Simulation summary

Formula	Space group	System	Theory	Remark	Result
amorphous Si$_2$N$_2$O network	-	reaction Si-N + HCl → Si-Cl + H-N of one molecule with one Si-N bond, at one 1.87 Å bond picked for a low product, with the attacked Si bonded to 1 O and 3 N, and the leaving N to 3 Si at angles of 89° and 153° to the bond, in the product	r²SCAN+rVV10	a learned potential made the glass	q$_{Bader}$(attacked Si) 3.09 e; leaving N Bader charge -2.01 e; QTAIM charge of the molecule's Cl atom -0.78 e; atoms-in-molecules (AIM) net charge of the transferred hydrogen 0.46 e
the gas-phase dissociative electron attachment e⁻ + InCp3 → InCp2 + Cp⁻	-	-	ωB97M-V//ωB97X-D3(BJ)	not checked against measurements	thermodynamic threshold energy at 0 K 0.32 eV
Ta$_2$N	P$\bar{3}$1m	diffusion of interstitial sulfur, stable site: S in place of N, N pushed out, fastest path inside the (001) plane, 1 bar partial pressure of S$_2$, dilute, no compound forming	PBEsol + harmonic transition-state theory on rescaled r²SCAN geometries and vibrations	not checked against measurements; the lowest interstitial has a host atom off its site, which may take a high barrier to reach; in the undisturbed crystal it would dissolve less, bind to vacancies more strongly and perhaps move faster; one saddle of the network is mostly a move of host atoms, with an assumed prefactor; reaching this path from the most stable site may cost more	common logarithm of the permeability coefficient in atoms per metre per second at 100 °C -32.8; common logarithm of the permeability coefficient in atoms per metre per second at 400 °C -10.6; common logarithm of the permeability coefficient in atoms per metre per second at 800 °C -0.2
amorphous indium gallium zinc oxide with an atomic ratio of In:Ga:Zn = 3:1:2	-	In atom (bonded to 5 O; 3.50 Å from the defect) at an O vacancy (charge +2; the missing O was bonded to 2 In, 1 Ga and 1 Zn; nearest metals In at 2.0 Å, Ga at 2.1 Å, In at 2.6 Å, Zn at 2.8 Å and Zn at 3.2 Å)	LAK on r²SCAN geometries	such values missed their lab check, which had only other elements; a learned potential made the glass; includes a lasting rearrangement of the glass; the sign means little, as η is near 1	indium-115 quadrupolar coupling C_Q -134 MHz
in-layer Si interstitial in free-standing WSi$_2$N$_4$ monolayer	-	-	r²SCAN+rVV10	-	preferred charge state when the Fermi level lies at the middle of the band gap 0.00 e
zinc-blende InP	F-43m	Mg on In's site next to interstitial H, charge 0, C3v symmetry, atom: the defect's H, with 1 P and 1 Mg as neighbours	r2SCAN	the cell may be too small	P-H-Mg angle 178 deg
the aqueous cleavage of the Si-O bond of Si(OH)3-OH by F⁻	-	4 further explicit waters, etchant at 1 mol/L, associative path	DLPNO-CCSD(T)/CBS//B3LYP-D4 plus ωB97M-V/SMD solvation	this method missed its lab check	ΔG‡ at 25 °C (maximum rise in G from the reactants or any prior minimum) 74.4 kJ/mol; log₁₀(k$_{TST}$/s⁻¹) per bond (25 °C, [etchant] = 1 M) -0.2
amorphous InGaZnO$_4$ cooled from the melt at 3 K/ps	-	Zn atom (with a share of the trapped electrons; neighbours O at 2.06 and 2.08 Å; nearest metal Zn at 2.53 Å; 1.34 Å from the defect) at an O vacancy with one H 3.4 Å away (charge -1; as H on metal; the missing O was bonded to 2 Ga and 2 Zn; the metals nearest to the vacant site are Zn at 1.3 Å, Zn at 1.6 Å, Ga at 2.3 Å, In at 2.8 Å and Ga at 3.2 Å)	r²SCAN ΔSCF	not checked against measurements; a learned potential made the glass; it may ionize in a larger cell; metals trap two of the electrons, and in HSE06 such forms are almost never as stable as charge +1; without the cell's charged background, about 0.2 eV higher per unit of positive charge	Zn 2p XPS binding energy shift vs. the mean over Zn atoms in the defect-free film 0.01 eV